First-principles data

| crystal | system | functional | remark | result |
|---|---|---|---|---|
| gaseous Zr(NEt2)4 | name: tetrakis(diethylamido)zirconium | ωB97M-V//ωB97X-D3(BJ) | more diffuse functions might bind the anion more; the ion is at best metastable | Zr 4d character of the excess-electron orbital in the relaxed anion 88 %; √⟨r²⟩ of the excess-electron orbital at the anion's equilibrium structure 1.7 Å |
| gaseous ZrH3Cl | name: chlorotrihydridozirconium | ωB97M-V//ωB97X-D3(BJ) | - | Zr 4d character of the excess-electron orbital in the relaxed anion 91 %; √⟨r²⟩ of the excess-electron orbital at the anion's equilibrium structure 1.5 Å |
| gaseous ZrF4(PMe3) | name: tetrafluoro(trimethylphosphine)zirconium | ωB97M-V//ωB97X-D3(BJ) | the ion is at best metastable | Zr 4d character of the excess-electron orbital in the relaxed anion 60 %; Zr 5s character of the excess-electron orbital in the relaxed anion 16 %; F 2p character of the excess-electron orbital in the relaxed anion 7 %; contribution from outside the free atoms' occupied shells to the extra electron's orbital in the optimised anion 10 %; √⟨r²⟩ of the excess-electron orbital at the anion's equilibrium structure 2.0 Å |